Computed values

Task: estimate the r2SCAN result for zirconium monoxide (C2/m) (remark: doubtful: the average over energy may be far from the value at the Fermi level itself, and can even change the other way).
Answer: near-Fermi-level density of states (DOS, window half-width ≈ 0.4 eV) 0.300 states/eV per atom

Q: What does HSE06 give for BiAsSe (Pnma)?
A: The near-Fermi-level density of states (DOS, window half-width ≈ 0.4 eV) is 0.043 states/eV per atom.

Task: estimate the PBEsol result for cobalt incorporated on the platinum sublattice (site 1 of 4) in Pt2Ag (P3) (on 1 of 24 sublattice sites).
Answer: near-Fermi-level density of states (DOS, window half-width ≈ 0.4 eV) 0.886 states/eV per atom, degree of spin polarisation around E_F -9.75 %, net μ_spin per cell 3.151 μB and largest atomic spin magnetic moment 2.034 μB

Task: estimate the PBEsol+D3(BJ) result for lead incorporated on the lithium sublattice in MgLi3 (Pm-3m) (on 1 of 24 sublattice sites).
Answer: near-Fermi-level density of states (DOS, window half-width ≈ 0.4 eV) 0.436 states/eV per atom

Q: What does r2SCAN give for a neutral missing gallium atom (3-fold site) in Sr5Ga9 (C2/m) (42 atoms/cell)?
A: The near-Fermi-level density of states (DOS, window half-width ≈ 0.4 eV) is 0.394 states/eV per atom.

Task: estimate the SCAN+rVV10 result for Co2NiGa (P4/mmm).
Answer: near-Fermi-level density of states (DOS, window half-width ≈ 0.4 eV) 0.713 states/eV per atom, degree of spin polarisation around E_F -61.35 % and largest atomic spin magnetic moment 1.631 μB

Task: estimate the PBEsol result for rubidium incorporated on the barium sublattice in Ba2SrInO (P4/mmm) (on 1 of 12 sublattice sites).
Answer: near-Fermi-level density of states (DOS, window half-width ≈ 0.4 eV) 0.642 states/eV per atom

Task: estimate the HISS result for V3Al (Pm-3n).
Answer: near-Fermi-level density of states (DOS, window half-width ≈ 0.4 eV) 0.560 states/eV per atom, degree of spin polarisation around E_F -31.71 % and largest atomic spin magnetic moment 0.614 μB

Q: What does HSE06 give for Be substituting for Mn in MnB (Cmcm) (1 in 12)?
A: The near-Fermi-level density of states (DOS, window half-width ≈ 0.4 eV) is 0.243 states/eV per atom, the degree of spin polarisation around E_F is -16.76 %, the net μ_spin per cell is 31.11 μB and the largest atomic spin magnetic moment is 3.167 μB.

Q: What does r2SCAN+D3(BJ) give for N substituting for C in Nb2CSe2 (P-3m1) (25% N)?
A: The near-Fermi-level density of states (DOS, window half-width ≈ 0.4 eV) is 0.241 states/eV per atom.

Q: What does r2SCAN give for Ta5Nb6Pd (Immm)?
A: The near-Fermi-level density of states (DOS, window half-width ≈ 0.4 eV) is 0.981 states/eV per atom.

Q: What does LDA give for nickel incorporated on the rhodium sublattice in cubic Laves phase LaRh2 (on 1 of 16 sublattice sites) (remark: doubtful: the average over energy may be far from the value at the Fermi level itself, and can even change the other way)?
A: The near-Fermi-level density of states (DOS, window half-width ≈ 0.4 eV) is 0.658 states/eV per atom.